L12 YPt3 (Pm-3m) was studied in RPBE + Boltzmann transport with electron-phonon scattering (remark: the same calculation in r2SCAN missed its lab check on Hall coefficients for a constant mean free path), where its low-field Hall coefficient R0 at T = 295 K equals 2.65 ×10⁻¹⁰ m³/C and its 295 K carrier Hall mobility (phonon scattering only) equals 17 cm² V⁻¹ s⁻¹. ZrO2 with the tetragonal P42/nmc structure (pinned to the (111) surface mesh of the polar phase at 0% biaxial strain, own lowest-energy film orientation) was studied in DFT-r2SCAN (remark: the same calculation in r2SCAN+rVV10 missed its lab check), where its relative energy with respect to the ferroelectric Pca2_1 film equals 31.0 meV per formula unit. Within ωB97M-V//ωB97X-D3(BJ), the SbCl2 + H⁺ dissociation channel of the isolated, rearranged SbHCl2⁺ ion (remark: not checked against measurements) is found to have a ΔE_diss(0 K) of 6.95 eV. Within transition-state theory on rev-vdW-DF2//r2SCAN+rVV10, the reaction Ru(dmbd)(CO)3 → C9H9O3Ru* + H* (by C-H scission; Ru(dmbd)(CO)3 = tricarbonyl(2,3-dimethylbutadiene)ruthenium) at a full inhibitor layer of butylphosphonic acid (bound by BuPO3H2 → PC4H10O3* + ½ H2; 5.7 per nm²), less one molecule per cell, on bare ruthenium(0001) (1.57 nm² slab cell, gas phase at 10 Pa) (remark: not checked against measurements; from a constrained structure, not a true saddle; the final products' energy is unknown; the reference layer relaxed to a lower form; with estimated vibrations) is found to have a log10(r_net / s⁻¹) per site at 150 °C, competing reactions neglected of -46.6, a log10(r_net / s⁻¹) per site at 250 °C, competing reactions neglected of -38.2 and a log10(r_net / s⁻¹) per site at 350 °C, competing reactions neglected of -32.5. Within HSE06-D3(BJ)//r2SCAN+rVV10, the reaction O-AlMe2* + H2O → O-AlMe(OH)* + CH4 (co-reactant's ligand exchange; following O-H* + AlMe3 → O-AlMe2* + CH4; the grafted Al is bonded to one O and one OH of the surface) on α-cristobalite SiO2(101) with 4.9 single silanols per nm² (1.63 nm² cell) (remark: not checked against measurements) is found to have an energy of adsorption before reaction, with negative values for bound states of -0.95 eV, a reaction energy from separated reactants to separated products of -1.43 eV, an E(separated products, best site found) − E(separated reactants) of -1.78 eV and an energy of the adsorbed products relative to the separated reactants, before desorption of -1.15 eV. Within LAK on r2SCAN geometries, an O atom (bonded to 2 In and 1 Ga; 3.16 Å from the defect) at interstitial H (charge -1; as a hydroxyl; nearest metals Ga at 2.5 Å, In at 2.7 Å, Ga at 3.2 Å, In at 3.2 Å and Ga at 3.5 Å) in amorphous mixed oxide of indium, gallium and zinc in the atomic proportions 2:2:1 (remark: such values missed their lab check; a learned potential made the glass; it may ionize in a larger cell; metals trap two of the electrons, and in HSE06 such forms are almost never as stable as charge +1; includes a lasting rearrangement of the glass) is found to have a C_Q(¹⁷O) of 4.48 MHz. Within B3LYP-D4/C-PCM, the first intermediate in the aqueous cleavage of the Si-O bond of Si(OH)3-OCH3 (a cluster model of deposited SiO2) by HF2⁻ (3 further explicit waters, etchant at 1 mol/L, associative path; at this point: adduct) is found to have an internuclear distance of the scissile Si–O bond to the leaving group of 1.792 Å, a new-bond length d(Si–F) of 1.745 Å and a bond angle between the newly attached and departing groups of 178 deg. Within HSE06-D3(BJ)//r2SCAN+rVV10, the etch step (*N)2(*NH)ZrF + H2O(g) → (*N)2ZrF(OH)···*NH2 (H2O adding across the Zr-N back bond (to *NH); Zr in place of the reacting Si atom; the site also has a dative bond to *NH) on β-Si3N4(0001) with 6.0 NH2 and 6.0 NH per nm² (1.50 nm² cell) (remark: not checked against measurements) is found to have an energy change on adsorption of the intact reactant (negative if bound) of -0.67 eV and a ΔE_rxn from isolated reactants to product of -0.98 eV. Within optB88-vdW//rev-vdW-DF2, the reaction SiH2OC(CH3)(CHC(CH3)(O))* → acac* + SiH2* on Rh(211) (acac: acetylacetonate) (remark: not checked against measurements) is found to have an energy change of the surface reaction, each species adsorbed on its own of 0.02 eV. the gas-phase dissociative ionization e⁻ + IrCp(C2H4) → Ir(C2H4) + Cp⁺ + 2 e⁻ was studied in ωB97M-V//ωB97X-D3(BJ) (remark: not checked against measurements), where its thermochemical onset at 0 K equals 12.16 eV. Within DFT-HSE06, Sr on Si's site in 4H-SiC (P63mc) (on the 2a site with 4 C neighbours at a mean 1.88 Å) is found to have a zero-phonon transition energy for hole capture by the q = -2 defect of 1.78 eV, a lattice reorganization energy λ (h⁺ capture, initial q = -2) of 0.43 eV, an avg. phonon energy (h⁺ capture at q = -2) of 65 meV, a lower-bound Huang-Rhys factor for capture of a hole by the defect with charge -2 of 6.7, a classical activation energy for non-radiative capture of a hole by the defect with charge -2 of 1.04 eV and an emission peak energy for radiative hole capture in charge state -2 of 1.34 eV. Within DD-RSH-CAM, Si replacing As in zinc-blende aluminum arsenide (remark: this method missed its lab check on levels) is found to have a free-to-bound emission linewidth at 300 K (electron capture in charge state 0) of 0.31 eV. A free-standing 0.48 nm diameter [2-1-10] nanowire of MoP (P-6m2) (4 atoms per repeat, as Mo2P2) was studied in PBEsol on rescaled r2SCAN geometries (remark: this method missed its lab check on elements' work functions), where its electron work function equals 4.44 eV. the reaction CH3* + O* → CH2* + OH* on Ir(111) was studied in harmonic transition-state theory on optB88-vdW//rev-vdW-DF2 (remark: the same calculation in rev-vdW-DF2 missed its lab check on barriers), where its lg(kf/s⁻¹) at 200 °C, site-normalised, unit coverages equals -1.7, its lg(kf/s⁻¹) at 300 °C, site-normalised, unit coverages equals 0.8, its lg(kf/s⁻¹) at 400 °C, site-normalised, unit coverages equals 2.5 and its log10 of the backward rate constant in site⁻¹ s⁻¹ at 300 °C and unit coverages equals 3.6. the reaction Mo(C6H6)2(g) + 6 HCHO(g) → Mo(s) + 6 C2H2(g) + 6 CO(g) + 6 H2(g) was studied in r2SCAN+rVV10//rev-vdW-DF2 (remark: this method missed its lab check, putting depositions too far uphill), where its reaction energy from total electronic energies equals 16.20 eV, its reaction free energy at 200 °C with each gas at 1 bar equals 6.80 eV, its reaction free energy at 300 °C with each gas at 1 bar equals 5.16 eV and its reaction free energy at 400 °C with each gas at 1 bar equals 3.50 eV. TiO2 (rutile) ((100) film at +2% biaxial strain, space group Pnn2, the ideal rutile cell's axes, single domain at 0 K and fixed strain) was studied in r2SCAN+rVV10 with PBEsol's Born charges and ε∞ (remark: this method missed its lab check; functionals disagree on how polar it is; the cell is polar, so this may be a frozen ferroelectric's response; undoped rutile TiO2 comes out much too soft), where its mean static dielectric constant ε0 equals 341, its out-of-plane ε(0) equals 229, its static εr (E ∥ a) equals 229, its static dielectric constant along b equals 450 and its static εr along c equals 342.